DFT results

r2SCAN gives InIrTaLi (space group F-43m) a calculated band gap of 1.16 eV. r²SCAN+rVV10 gives Zn4Mg2Se3Te3 (space group P3m1) a mean electron mass of 0.15 electron masses. HSE06+D3(BJ) predicts that In4TeSeS2 (space group R3m) has a lowest optical phonon at the zone centre (negative if imaginary) of 22.11 cm⁻¹. PBEsol predicts that ZnCa2O3 (space group Cc) has a mean electron mass of 0.40 electron masses.